Simulation summary

compound & symmetry & case & functional & remark & result \\
\hline
CsCuC2 & P42/mmc & +1.5% uniaxial strain along [110], other dimensions held & PET-OMAD-S (machine-learned potential) & - & energy relative to the unstrained cell 1.433 meV/atom; uniaxial stress, positive in tension 1.145 GPa \\
Sn$_{2}$BaO$_{3}$ & C2/c & [001]–[010] shear strain: +0.75% & DFT-r2SCAN & - & energy relative to the unstrained cell 0.070 meV/atom; shear stress 0.139 GPa \\
ordered Ge$_{0.5}$Sn$_{0.5}$S$_{1.5}$Te$_{0.5}$ & P3m1 & -1.5% equibiaxial strain in (0001) & rev-vdW-DF2 & doubtful & energy relative to the unstrained cell 1.694 meV/atom \\
rock-salt MgO & - & +3.6% equibiaxial strain in (110) & BEEF-vdW & - & energy relative to the unstrained cell 25.73 meV/atom; mean in-plane stress, positive in tension 11.50 GPa \\
ordered Sn$_{0.75}$Ge$_{0.25}$S$_{0.5}$Se$_{1.5}$ & P3m1 & uniaxial [1$\bar{1}$00] strain of -1.2% & rVV10 & - & energy relative to the unstrained cell 0.946 meV/atom; uniaxial stress, positive in tension -1.000 GPa \\
Ge3N4 & P31c & +2.4% uniaxial strain along [11-20], other dimensions held & DFT-r2SCAN & doubtful: two programs disagree under PBEsol & energy relative to the unstrained cell 7.039 meV/atom \\
ordered Sn$_{0.1}$Ge$_{0.3}$Si$_{0.6}$ & R3m & +1.2% equibiaxial strain in (0001) & GFN1-xTB (tight binding) & - & energy relative to the unstrained cell 2.865 meV/atom; mean in-plane stress, positive in tension 1.641 GPa \\
ordered GaP$_{0.8}$Sb$_{0.2}$ & Imm2 & +1% equibiaxial strain in (100) & PBEsol+D3 & - & energy relative to the unstrained cell 2.246 meV/atom; mean in-plane stress, positive in tension 1.665 GPa \\
rock-salt HfN & Fm$\bar{3}$m & [001]–[110] shear strain: +5.4% & PET-OMAD-S (machine-learned potential) & - & energy relative to the unstrained cell 11.68 meV/atom; shear stress 5.613 GPa \\
LaZnPO & R-3m & -3% uniaxial strain along [11-20] & MACE-MPA-0 (machine-learned potential) & - & energy relative to the unstrained cell 6.675 meV/atom; uniaxial stress, positive in tension -3.851 GPa \\
Al$_{3}$PAs$_{2}$ & I$\bar{4}$m2 & +2% biaxial (001) strain at constant perpendicular cell length & DFT-r2SCAN & - & energy relative to the unstrained cell 9.702 meV/atom; mean in-plane stress, positive in tension 3.394 GPa \\
Mg4STe3 & Cm & -2% biaxial strain in the (001) plane & DFT-PBEsol & - & energy relative to the unstrained cell 3.574 meV/atom; mean in-plane stress, positive in tension -0.955 GPa \\